Simulation summary

PBEsol predicts that AlTaNbMo$_3$ (Cmm2, no. 35) has a density of states within about 0.2 eV of the Fermi energy of 0.514 states/eV per atom.
PBEsol predicts that K$_2$SeBr$_6$ (Fm$\bar{3}$m, no. 225) (+2.25% biaxial strain in the (001) plane, other dimensions held) has an average nearest-neighbor distance ⟨d$_{NN}$⟩ of 2.823 Å, a minimum first-shell distance around K of 3.702 Å and a d$_{max}$ from K to its first coordination shell of 3.742 Å.
SevenNet-0 (machine-learned potential) gives FeCo7 (P4/mmm) (-1.5% uniaxial strain along [100]) a volume per atom of 10.9 A^3/atom.
GFN1-xTB (tight binding) gives HfGeSi4N8 (F-43m) (remark: doubtful) a hole effective mass (harmonic mean over directions) of 3.926 mₑ.
WC gives LiVF$_3$ (R$\bar{3}$, no. 148) (+1% biaxial strain in the (0001) plane) a maximum atom-resolved spin moment of 2.296 μB.
MACE-MPA-0 (machine-learned potential) gives La$_2$NiTiS$_6$ (Fm$\bar{3}$m, no. 225) (remark: without LO-TO splitting) an ω$_{max}$(Γ) of 391 cm^-1.
PBEsol gives Ag3Sb (P-6m2) (+1% biaxial strain in the (0001) plane) an out-of-plane strain normal to (0001) of -1.073 %.
revPBE predicts that Sn$_4$Ge$_3$Si$_5$ (Cm, no. 8) (+1% biaxial strain in the (010) plane) has a volume per atom of 29.8 A^3/atom.